Computed values

compound, case, theory, "one third of the trace of the isotropic elastic dipole tensor, Tr(P)/3, in the +1 charge state with the Fermi energy at the valence-band edge (positive if the defect expands the lattice) [eV]"
indium phosphide (InP), "In self-interstitial (In_i), in its lowest form at each charge", DFT (r2SCAN), 13.7